First-principles data

Fe4Sm2Ba2O11 (Cmmm); r2SCAN+U; heat of formation: -2.61 eV/atom